Task: estimate the r2SCAN+U result for Ni₁₆AlSi₇O₃₂ [Cm].
Answer: modulus of rigidity (G) 74 GPa and elastic modulus 193 GPa